| Compound | Symmetry | System | Functional | Remark | Result |
|---|---|---|---|---|---|
| aqueous cleavage of the Si-Si bond of Si(OSiH3)2(SiH3)-SiH3 (a cluster model of silicon under its native oxide) by F⁻ | - | 3 additional explicit waters, etchant concentration 1 mol/L, associative mechanism, alternative to the lowest-energy path located | ωB97M-V/SMD//B3LYP-D4 | this method missed its lab check; rough, as a constrained structure stands in for a saddle | Gibbs free energy of activation ΔG‡ at 25 °C for the greatest climb from the reactants or any previously reached minimum 58.6 kJ mol⁻¹ |
| amorphous InGaZnO_x (In/Ga/Zn molar ratio 5/1/3) | - | O atom (neighbours Zn at 1.92 Å (which has 4 O), In at 2.06 Å (5 O), In at 2.18 Å (5 O), In at 2.59 Å (4 O); 3.6 Å from the defect) at an O vacancy (charge 0; the missing O was bonded to 2 In, 1 Ga and 1 Zn; nearest metals In at 1.7 Å, In at 1.9 Å, Zn at 2.6 Å, Ga at 3.2 Å and Ga at 3.3 Å), smeared by 1 eV, energy axis anchored to the peak position measured for ZnO | r²SCAN with a full core hole | such values missed their lab check; a learned potential made the glass | onset energy of the oxygen K-edge NEXAFS spectrum at the 0.25 Mb level 530.89 eV; centroid energy of the O K-edge absorption spectrum between 528 and 548 eV 538.50 eV; O K-edge XAS peak position (1st of 4 peaks) 534.0 eV; energy of the 2nd of 4 peaks in the O K-edge XANES 537.6 eV; oxygen K-edge NEXAFS peak position (3rd peak out of 4) 540.5 eV; X-ray absorption peak energy E_p (O K edge, 4th of 4 peaks) 545.2 eV |
| monoclinic hafnium oxide | P2_1/c | substitutional Zr on the Hf site complexed with substitutional Zr on the Hf site (Zr_Hf–Zr_Hf), charge 0, atom: O with 2 Zr at 2.15 to 2.25 Å and 2 Hf at 2.16 to 2.23 Å, 2.2 Å from the defect | HSE06 ΔSCF on r²SCAN geometries | such values missed their lab check | oxygen 1s core-electron binding energy minus its value at the same site in the defect-free lattice 0.00 eV; O 1s BE shift referenced to the mean over O sites in the pristine host 0.26 eV |
| the reactant complex of the gas-phase protolysis RuCl2(CO)3 + CH3OH → Ru(CH3O)Cl(CO)3 + HCl | - | singlet | PW6B95-D3(BJ)//ωB97X-D3(BJ) | not checked against measurements | 298 K enthalpy referenced to the isolated reactants -113.4 kJ mol⁻¹ |